DFT (r2SCAN) predicts that ZnPtCaSr (F-43m, No. 216) has a bulk resistivity at room temperature of 20.0 μΩ cm. DFT (r2SCAN) predicts that Cd2Pt2La (I4/mmm, No. 139) has a bulk resistivity at room temperature of 21.2 μΩ cm. DFT (r2SCAN) gives GaNbTiC (P-6m2, No. 187) a bulk resistivity at room temperature of 31.1 μΩ cm. DFT (PBEsol) predicts that Ti3C2Ge (P63/mmc) has a bulk resistivity at room temperature of 15.3 μΩ cm. In the lab, it shows a resistivity of 28.6 μΩ cm (ceramic). DFT (PBEsol) gives Ti2Hf3Sc (P-62m, No. 189) a bulk resistivity at room temperature of 47.3 μΩ cm. DFT (PBEsol) gives CuZnLaCa (P3m1, No. 156) a bulk resistivity at room temperature of 76.2 μΩ cm. DFT (r2SCAN) predicts that NbCoSi (P4/nmm) has a bulk resistivity at room temperature of 26.3 μΩ cm. DFT (r2SCAN) predicts that Ir2YGeP (I4mm, No. 107) has a bulk resistivity at room temperature of 25.4 μΩ cm.